Computed values

(110)-oriented CaSc$_{4}$Pd$_{5}$ surface in #123, 9.4 Å film | HSE | calculated bandgap energy: 0.00 eV
PbAt$_{2}$ in #166, freestanding sheet, 3 layers | LAK | electron affinity χ: 3.79 eV
CsSnBiI$_{4}$Br$_{2}$ in #9 | GGA-PBEsol | calculated density: 4.437 g/cm3 | mean distance to the closest neighbouring atom: 3.023 Å | a-axis lattice constant: 8.072 Å | lattice parameter b: 12.94 Å | cell length c: 16.18 Å | lattice angle β of the conventional cell: 92.35 deg
Hf$_{3}$Zr$_{2}$TaN$_{6}$ in #156, neutral V$_{Hf}$ (site 3 of 3), 48-atom cell | r²SCAN+rVV10 | DOS within ~0.4 eV of E$_{F}$: 0.234 states/eV per atom